| compound | symmetry | functional | result |
|---|---|---|---|
| CoIr | Pmma | DFT (r2SCAN) | Co 3d partial density of states at the Fermi level per eV per Co atom 0.91; Ir 5d partial density of states at the Fermi level per eV per Ir atom 0.82 |
| Ag<sub>6</sub>GaAl<sub>5</sub> | C2/m | DFT (r2SCAN) | Ag 4d partial density of states at the Fermi level per eV per Ag atom 0.058; Ga 4s partial density of states at the Fermi level per eV per Ga atom 0.14; Ga 4p partial density of states at the Fermi level per eV per Ga atom 0.29; Al 3p partial density of states at the Fermi level per eV per Al atom 0.28 |
| ScHfPd<sub>4</sub>Ga<sub>2</sub> | P-6m2 | DFT (r2SCAN) | Sc 3d partial density of states at the Fermi level per eV per Sc atom 0.73; Hf 5d partial density of states at the Fermi level per eV per Hf atom 0.84; Pd 4d partial density of states at the Fermi level per eV per Pd atom 0.16; Ga 4s partial density of states at the Fermi level per eV per Ga atom 0.030; Ga 4p partial density of states at the Fermi level per eV per Ga atom 0.79 |
| SrCuZrS<sub>3</sub> | Cmcm | DFT (r2SCAN) | Sr 4d partial density of states at the Fermi level per eV per Sr atom 0.11; Cu 3d partial density of states at the Fermi level per eV per Cu atom 0.057; Zr 4d partial density of states at the Fermi level per eV per Zr atom 1.48; S 3p partial density of states at the Fermi level per eV per S atom 0.086 |